Calculated properties

formula	case	theory	remark	result
SiOCH model surface of methylated a-SiO<sub>2</sub> (2.8 Si-CH<sub>3</sub>/nm², 1.4 OH/nm²)	reaction [C2H2O2]H* + RuO4 → [C2H2O2]ORuO2(OH)* at a full inhibitor layer of acetic acid (bound by AcOH + OH* → C2H3O2* + H2O; 0.7 per nm²), slab cell with a surface area of 1.45 nm²	optB88-vdW//r2SCAN+rVV10	not checked against measurements; one patch of a glass that a learned potential made; the slab may have a lower form	transition-state energy relative to the separated reactants 0.76 eV; reaction barrier from the adsorbed state 1.46 eV; reaction energy with the products still adsorbed, referenced to the separated reactants -0.71 eV
low-density amorphous structure of InGaZnO<sub>4</sub> at 5.53 grams per cubic centimetre	Zn atom (bonded to 4 O at 1.95 to 2.00 Å), quenched structure 1, no defects	r2SCAN with semicore states	such values missed their lab check; a learned potential made the glass	C_Q (e²qQ/h) of ⁶⁷Zn -16.3 MHz
a free-standing (110) film of 8 cation layers cut from polar orthorhombic (Pca21) HfO2	polar axis c, with 1 × (O replaced by 2 F) on each face per 36 Å² cell	r2SCAN+rVV10	not checked against measurements	average bond length d of surface F atoms with 1 cation neighbor 1.91 Å; mean QTAIM charge of surface fluorine bonded to 1 cation -0.70 e; mean surface M–(μ_2-F) bond distance 2.17 Å; average net atomic charge (Bader) of surface fluorine with 2 cation neighbors -0.77 e; mean surface M–(μ_3-O) bond distance 2.09 Å; average net atomic charge (Bader) of surface oxygen with 3 cation neighbors -1.29 e